Calculated properties

compound  system  functional  remark  result
a 5-layer stack of WSe2 in AbA BcB CbC BcB CaC stacking  sites lettered from the bottom, anions in capitals  rev-vdW-DF2  not checked against measurements  lattice parameter fixed to that of the isolated monolayer 3.299 Å; interlayer E_bind (per interface) 22.79 meV/Å^2; change in electrostatic potential from the bottom vacuum to the top vacuum -106.5 mV; 2D electric polarization along the upward surface normal -0.943 pC/m
a 5-layer stack of BN in Ab Ca Bc Cb Ba stacking  sites lettered from the bottom, anions in capitals  LDA  not checked against measurements  lattice parameter fixed to that of the isolated monolayer 2.489 Å; change in electrostatic potential from the bottom vacuum to the top vacuum -147.6 mV; 2D electric polarization along the upward surface normal -1.307 pC/m
a parallel bilayer of PtSe2 on HfSe2 sliding from AbC AbC to AbC BcA stacking  sites lettered from the bottom, anions in capitals, strained to a common lattice  r2SCAN+rVV10  not checked against measurements  cell parameter a 3.716 Å; biaxial strain Δa/a_0 of the HfSe₂ sheet -0.86 %; biaxial strain Δa/a_0 of the PtSe₂ sheet 0.78 %; change in the electrostatic potential step (top vacuum minus bottom vacuum) 33.9 mV; 2D switchable OOP polarization (half the absolute change in dipole moment per area) 0.150 pC/m; interlayer binding energy (in AbC AbC stacking) 18.78 meV/Å²
a parallel bilayer of WS2 sliding from AbA BcB to AbA CaC stacking  at +4% biaxial strain, sites lettered from the bottom, anions in capitals  optB86b-vdW  not checked against measurements  strained lattice constant a (fixed at the isolated layer's value at this strain) 3.295 Å; change in the electrostatic potential step (top vacuum minus bottom vacuum) 142.6 mV; 2D switchable OOP polarization (half the absolute change in dipole moment per area) 0.631 pC/m; monolayer 2D elastic constant C11 112.7 N/m; monolayer 2D elastic constant C12 24.2 N/m
AbA BaB AbA BaB AbA stacking polytype of 5-layer MoS₂  stacking notation starts at the bottom, capitals mark anions  r2SCAN+rVV10  -  lattice parameter fixed to that of the isolated monolayer 3.171 Å
a stack of α-In2Se3-type Ga2Se3 (fourfold side down), α-In2Se3-type Ga2Se3 (fourfold side up) and α-In2Se3-type Ga2Se3 (fourfold side down) (bottom to top) in AbBcA BcAaB AbBcA stacking  sites lettered from the bottom, anions in capitals  optB86b-vdW  not checked against measurements  lattice parameter fixed to that of the isolated monolayer 3.800 Å; interlayer E_bind (per interface) 19.88 meV/Å^2; change in electrostatic potential from the bottom vacuum to the top vacuum -1118.0 mV; 2D electric polarization along the upward surface normal -9.899 pC/m
4-layer stack of InSe in AbbA BccB AbbA BaaB stacking  stacking notation starts at the bottom, capitals mark anions  rev-vdW-DF2  not checked against measurements  lattice parameter fixed to that of the isolated monolayer 4.035 Å; interlayer E_bind (per interface) 15.75 meV/Å^2; change in electrostatic potential from the bottom vacuum to the top vacuum -2.9 mV; 2D electric polarization along the upward surface normal -0.026 pC/m
a 3-layer stack of MoSe2 in AbA CaC AcA stacking  sites lettered from the bottom, anions in capitals  LDA  not checked against measurements  lattice parameter fixed to that of the isolated monolayer 3.244 Å; change in electrostatic potential from the bottom vacuum to the top vacuum 68.7 mV; 2D electric polarization along the upward surface normal 0.608 pC/m